Compound & Space group & Theory & Result \\
\hline
C20H16N4O16Pr2 & No. 2 & r²SCAN+rVV10 & valence-band separation Ev1 − Ev2 0.00 eV \\
Sr2IrTaO6 (strontium iridium tantalum oxide) & No. 225 & DFT-HSE06 & calculated lowest direct bandgap 3.49 eV; calculated band gap including spin-orbit coupling 3.32 eV; calculated minimum direct band gap with spin-orbit coupling 3.38 eV \\
TiV5W2 & I4/mmm & DFT-r2SCAN & N(EF) with SOC 1.16 per eV per atom; SOC-corrected cohesive energy 5.38 eV per atom \\
Hf2CP & P63/mmc & DFT-r2SCAN & average interband contribution to Im(ε) in the 800–2500 nm range 7.3 \\
Fe2Pd5Pt4 & P2/m & DFT-r2SCAN & N(EF) 0.88 per eV per atom \\
Pd4Ag3Al intermetallic & No. 139 & DFT-r2SCAN & 450 nm reflectance 55 %; 550 nm reflectance 60 %; 633 nm reflectance 60 %; 650 nm reflectance 60 % \\
Cu12Al3Ge & P4/mmm & DFT-r2SCAN & mean Cu Bader volume 13.1 Å3; mean Al Bader volume 7.2 Å3; mean Ge Bader volume 14.7 Å3 \\
MgBeTe2 & P-4m2 & DFT-HSE06 & calculated lowest direct bandgap 2.93 eV; calculated band gap including spin-orbit coupling 2.63 eV; calculated minimum direct band gap with spin-orbit coupling 2.63 eV \\
TlCdCrF6 & Imma & r²SCAN+U & calculated energy gap 3.53 eV \\
Cu5Au2Zn4 & C2/m & DFT-r2SCAN & width of the hyperbolic region 0.00 eV; average interband contribution to Im(ε) in the 800–2500 nm range 33 \\
ScZr6In intermetallic & No. 187 & DFT-r2SCAN & In quadrupolar coupling constant CQ (absolute value) 30.3 MHz; highest In NQR frequency 5.05 MHz \\
Hf2Nb3Ru intermetallic & No. 194 & DFT-r2SCAN & N(EF) with SOC 0.54 per eV per atom; SOC-corrected cohesive energy 6.43 eV per atom \\
Au2ZnGa & C2/c & DFT-r2SCAN & absorption cross section per particle volume (C_abs/V) for a small sphere immersed in water, 400 to 700 nm 9.5 μm²/μm³; absorption cross section per particle volume (C_abs/V) for a small sphere immersed in water, 700 to 1350 nm 2.3 μm²/μm³ \\
SrAg2GaAl & P4/nmm & DFT-r2SCAN & 4d-projected electron count per Ag site in the occupied bands 9.8; band center ε_4d − EF of occupied Ag states -5.37 eV; 4s-projected electron count per Ga site in the occupied bands 1.4; band center ε_4s − EF of occupied Ga states -5.96 eV; 4p-projected electron count per Ga site in the occupied bands 2.4; band center ε_4p − EF of occupied Ga states -2.45 eV \\
ZnGa6Al & Amm2 & DFT-r2SCAN & average Zn Bader charge -0.08 e; average Ga Bader charge -0.12 e; average Al Bader charge 0.82 e \\
YRhPdSn intermetallic & No. 216 & DFT-r2SCAN & perceptual lightness L* 71; colour parameter a* 6; colour coordinate b* 1; chroma C* 6 \\